DFT (PBE) run on CGeSn2 (P-4m2), neutral C antisite on the Ge site (C_{Ge}), pure-element reservoirs, 32-atom supercell finished: formation energy E_f = 1.38 eV
vdW-DF-cx run on LiYAgP2 (lithium yttrium silver phosphide) (P2/m), neutral Y antisite on the Li site (Y_{Li}), pure-element reservoirs, 30-atom supercell (remark: doubtful: it includes the strain energy of another functional's geometry) finished: formation energy E_f = 0.62 eV
DFT (PBEsol) run on B2 CoFe, neutral Co antisite on the Fe site (Co_{Fe}), 32-atom supercell, Co-rich conditions finished: formation energy E_f = 0.25 eV
PBE+D3 run on In2AlN3 (indium aluminum nitride) (P3m1), neutral In antisite on the Al site (In_{Al}) (site 1 of 2), pure-element reservoirs, 36-atom supercell (remark: doubtful: it includes the strain energy of another functional's geometry) finished: formation energy E_f = 2.10 eV
DFT (r2SCAN) run on Ag3AsCa3P2 (P3), neutral P vacancy (V_{P}) (next to 6 Ag and 3 Ca), pure-element reservoirs, 27-atom supercell finished: formation energy E_f = 2.38 eV
DFT (PBE) run on GeO6Si2 (C2), neutral Li interstitial (Li_{i}), pure-element reservoirs, 36-atom supercell (remark: doubtful: it includes the strain energy of another functional's geometry) finished: formation energy E_f = 0.06 eV
PET-OMAD-S (machine-learned potential) run on LaPt5 intermetallic (P6/mmm), neutral native Pt interstitial (Pt_{i}), 36-atom supercell, La-rich conditions finished: formation energy E_f = 1.21 eV
SCC-DFTB (tight binding) run on elemental silicon, neutral single vacancy (V_{Si}), pure-element reservoirs, 32-atom supercell (remark: doubtful) finished: formation energy E_f = 4.49 eV [experimental value: Si (Fd-3m): vacancy formation energy 3.6 eV (EPR)]
DFT (PBEsol) run on ordered AlP0.75As0.25 (Amm2), neutral P antisite on the As site (P_{As}), 32-atom supercell at -1.2% equibiaxial strain parallel to (001), pure elements as reservoirs (remark: doubtful: it includes the strain energy of another functional's geometry) finished: formation energy E_f = -0.40 eV
MACE-MPA-0 (machine-learned potential) run on ordered Ge0.4Si0.6 (Imm2), neutral Si vacancy (V_{Si}) (site 1 of 6), 30-atom supercell, Ge-rich conditions finished: formation energy E_f = 2.81 eV
RPBE run on willemite-II trisilicon tetranitride, neutral Li interstitial (Li_{i}), 28-atom supercell, N-rich conditions (remark: doubtful: it includes the strain energy of another functional's geometry) finished: formation energy E_f = 4.74 eV
MACE-MPA-0 (machine-learned potential) run on ordered Ge1.5Si1.5N4 (P-6), neutral N antisite on the Ge site (N_{Ge}), pure-element reservoirs, 28-atom supercell finished: formation energy E_f = 7.46 eV
DFT (r2SCAN) run on RuPdSi4 (ruthenium palladium silicide) (R-3m), neutral Si antisite on the Pd site (Si_{Pd}), pure-element reservoirs, 24-atom supercell (remark: doubtful: it includes the strain energy of another functional's geometry) finished: formation energy E_f = 1.72 eV
DFT (PBE) run on CrSiTe3, neutral Si-on-Cr antisite in a sheet, 30-atom cell, from the pure elements finished: formation energy E_f = 0.95 eV
MACE-MPA-0 (machine-learned potential) run on YTaW4 (F-43m), neutral Y vacancy, 24-atom cell, from the pure elements finished: formation energy E_f = 4.15 eV
DFT (r2SCAN) run on ordered Cd0.2Mg0.8S (Cm), neutral S vacancy (V_{S}) (site 4 of 5), pure-element reservoirs, 30-atom supercell finished: formation energy E_f = 4.04 eV
rev-vdW-DF2 run on MoSeTe (P-6m2), neutral Te vacancy, 24-atom cell, from the pure elements finished: formation energy E_f = 2.31 eV
DFT (PBE) run on Hf2S3Se (P3m1), neutral S vacancy (site 2 of 3), 24-atom cell, from the pure elements (remark: doubtful: it includes the strain energy of another functional's geometry) finished: formation energy E_f = 3.87 eV
rVV10 run on CdSSeZn (P3m1), neutral S antisite on the Se site (S_{Se}), +1% biaxial epitaxial strain on (0001) (ordered-phase indexing), 36-atom simulation cell, elemental phases as reference (remark: doubtful: it includes the strain energy of another functional's geometry) finished: formation energy E_f = -0.30 eV
SevenNet-0+D3(BJ) (machine-learned potential) run on Li8CeO6 (lithium cerium oxide) (R-3), neutral Li vacancy (V_{Li}) (3-fold site), pure-element reservoirs, 30-atom supercell finished: formation energy E_f = 3.58 eV
SCAN run on Li3YBi2 intermetallic (P-3m1), neutral Y vacancy (V_{Y}), pure-element reservoirs, 36-atom supercell (remark: doubtful: it includes the strain energy of another functional's geometry) finished: formation energy E_f = 3.97 eV
PET-OMat-S (machine-learned potential) run on Ti4PtNi3Si4 (Pm), neutral Si vacancy (site 1 of 4), 24-atom cell, from the pure elements finished: formation energy E_f = 3.38 eV
DFT (PBEsol) run on t-tellurium, neutral F interstitial (F_{i}), pure-element reservoirs, 27-atom supercell (remark: doubtful) finished: formation energy E_f = -1.58 eV
MACE-MPA-0 (machine-learned potential) run on Y2BiO2 (yttrium bismuth oxide) (I4/mmm), neutral Y vacancy (V_{Y}), -0.75% biaxial epitaxial strain on (001) (ordered-phase indexing), 25-atom simulation cell, elemental phases as reference finished: formation energy E_f = 6.13 eV